DFT results

CuScAs2 (space group P4/nmm); PET-OMAD-S (machine-learned potential); polycrystalline shear modulus in the Voigt-Reuss-Hill approximation 54.08 GPa; Hill-averaged Young's modulus 137.3 GPa; elastic stiffness coefficient c11 177.9 GPa; elastic stiffness coefficient c12 72.90 GPa; elastic stiffness coefficient c13 66.55 GPa; elastic stiffness coefficient c33 134.9 GPa
B2 cesium iodide; PET-OMAD-S (machine-learned potential); polycrystalline shear modulus in the Voigt-Reuss-Hill approximation 8.13 GPa; Hill-averaged Young's modulus 19.92 GPa; elastic stiffness coefficient c11 25.14 GPa; elastic stiffness coefficient c12 5.59 GPa; elastic stiffness coefficient c44 7.18 GPa; ν (Hill average) 0.226 [lab value: shear modulus 7.3 GPa (CsCl type), Young's modulus 18 GPa, C11 24.46 GPa (CsCl type, single crystal, 298 K, adiabatic), C12 6.7 GPa (300 K), C44 6.2 GPa (single crystal, 293 K, ultrasonic), Poisson's ratio 0.26 (CsCl type)]
InBN2 (space group P-4m2), biaxially strained by -1% in the (001) plane; PBEsol; polycrystalline shear modulus in the Voigt-Reuss-Hill approximation 116.1 GPa; Hill-averaged Young's modulus 298.3 GPa; elastic stiffness coefficient c11 426.7 GPa; elastic stiffness coefficient c12 75.74 GPa; elastic stiffness coefficient c13 159.5 GPa
otavite (cadmium carbonate) (space group R-3c); PBEsol; polycrystalline shear modulus in the Voigt-Reuss-Hill approximation 35.05 GPa; Hill-averaged Young's modulus 94.46 GPa; elastic stiffness coefficient c11 189.6 GPa; elastic stiffness coefficient c12 99.27 GPa; elastic stiffness coefficient c13 78.94 GPa
MoTiN (space group P3m1); PET-OMat-S (machine-learned potential); polycrystalline shear modulus in the Voigt-Reuss-Hill approximation 103.0 GPa; Hill-averaged Young's modulus 268.0 GPa; elastic stiffness coefficient c11 412.2 GPa; elastic stiffness coefficient c12 106.8 GPa; elastic stiffness coefficient c13 147.8 GPa; elastic stiffness coefficient c33 384.6 GPa
Ti2HfB6 (space group R-3m); PBE; polycrystalline shear modulus in the Voigt-Reuss-Hill approximation 247.1 GPa; Hill-averaged Young's modulus 557.2 GPa; highest Γ-point phonon frequency of the simulation cell 867.6 1/cm; ν (Hill average) 0.128; polycrystalline longitudinal sound velocity 9.165 km s⁻¹; transverse elastic wave velocity in the polycrystal 5.988 km s⁻¹
rock-salt barium selenide; PBE; polycrystalline shear modulus in the Voigt-Reuss-Hill approximation 21.21 GPa; Hill-averaged Young's modulus 53.19 GPa; elastic stiffness coefficient c11 80.17 GPa; elastic stiffness coefficient c12 13.91 GPa; elastic stiffness coefficient c44 15.62 GPa
SnCuPdSb (space group P3m1); PET-MAD-S 1.6 (machine-learned potential); polycrystalline shear modulus in the Voigt-Reuss-Hill approximation 31.45 GPa; Hill-averaged Young's modulus 84.29 GPa; elastic stiffness coefficient c11 120.1 GPa; elastic stiffness coefficient c12 76.95 GPa; elastic stiffness coefficient c13 62.30 GPa; elastic stiffness coefficient c33 148.1 GPa